W₆C₅ (space group No. 12) by PBEsol -> E_f 0.07 eV/atom
HfCoSi (space group F-43m) by PET-OMat-S (machine-learned potential) -> lowest zone-centre optic mode frequency (negative when imaginary) 199.9 cm^-1
marcasite-type FeP₂ (space group No. 58) by PET-OMat-S (machine-learned potential) -> volume 12.7 Å^3/atom
Al₄Cu₃LiO₈ (space group No. 5), Pb substitutional on Al (PbAl) (site 1 of 3), 1 in 8 by PBEsol (remark: doubtful) -> ΔE_sub 5.27 eV
Al₂AgCo (space group No. 123), neutral Ag vacancy (VAg), 32-atom cell, from the pure elements by PW91 (remark: doubtful: it includes the strain energy of another functional's geometry) -> energy of formation 0.26 eV
Sn3Si7C2 (space group Cm) by PBEsol+D3(BJ) -> electronic density of states near the Fermi level (within about 0.4 eV) 0.250 states/eV per atom
Mo3TaS6Se2 (space group P3m1) by LDA -> electronic density of states near the Fermi level (within about 0.4 eV) 0.182 states/eV per atom
(1 0 0)-oriented AlFe₆AsN₂ surface (space group No. 121), 10.4 Å film by PBE -> electronic density of states near the Fermi level (within about 0.2 eV) 0.869 states/eV per atom, spin polarisation in the vicinity of the Fermi level -21.14 %, highest spin magnetic moment among all atomic sites 1.825 μ_B
bct Sn (space group No. 139), substitutional Pb (PbSn), 3.12% Pb by r2SCAN+rVV10 -> electronic density of states near the Fermi level (within about 0.4 eV) 0.522 states/eV per atom
GeSi₄ (space group No. 160), neutral interstitial Si (Siᵢ), 30-atom cell by WC -> calculated energy separation between the highest filled and lowest empty states 0.000 eV
AlCl₃, Se substitutional on Cl (SeCl) in a sheet, under +1% of biaxial strain in its plane, 16.7% Se by HSE06@PBE (remark: doubtful) -> electron affinity χ 5.77 eV
PtNi₂CoHf₂Si₄ (space group No. 8) by r²SCAN -> calculated band gap 0.00 eV